First-principles data

amorphous Al2O3 on amorphous SiO2, O atom (bonded to 2 Si at 1.61 to 1.62 Å with an angle of 133°; 5.0 Å from the defect's centre; 1.9 Å into the amorphous SiO2 from the interface) at an O vacancy (charge 0; 3.1 Å into the amorphous SiO2 from the interface) in a stack; HSE06 ΔSCF (remark: atoms' shifts narrowly missed their lab check; one small model of the interface; includes this model's interface dipole); O 1s core-electron binding energy shift (ΔCEBE), zeroed at the interior average of the amorphous Al2O3 film without the defect 0.83 eV
cubic TiN (Fm-3m), open step along [11-2] on the Ti-terminated (111) surface, unreconstructed, step height one layer, (7 11 9) vicinal with 13.4 Å terraces, most stable edge termination (PBEsol, chemical potentials midway between pure-element limits), minimum-coordination atom Ti with 3 neighbours, 1 extra N atom per period beyond the crystal and its terraces, the Ti atom with 4 neighbours inside 2.53 Å; PBEsol; atomic shift from the bulk-truncated position perpendicular to the vicinal plane (positive toward the vacuum) -0.05 Å; average bond length change relative to bulk -2.4 %; occupied d-band center relative to the Fermi level -2.94 eV
interstitial chlorine in amorphous indium gallium zinc oxide (In:Ga:Zn = 2:1:2), at a site where it rests at charge -1 as a chloride ion, with Cl bonded to Zn at 2.57 Å, Ga at 2.60 Å, Zn at 2.63 Å, In at 2.66 Å, In at 2.98 Å, Fermi level at the conduction band minimum, against ½Cl2; HSE06 (remark: a learned potential made the glass; not checked against measurements; one site in one model); E_form, charge state -1 -0.39 eV
β-Si3N4(0001) functionalized with OH at 6.0/nm² and NH at 6.0/nm², band of the antisymmetric Si-O stretch of O bonded to two Si (one mode per cell) at the reacting site after the step O-H* + SiMe3(NMe2) → O-SiMe3* + HNMe2, computational cell 1.5 nm² in area; rev-vdW-DF2 (remark: the product may have lower forms); d_avg of the bonds involved in the stretching mode 1.654 Å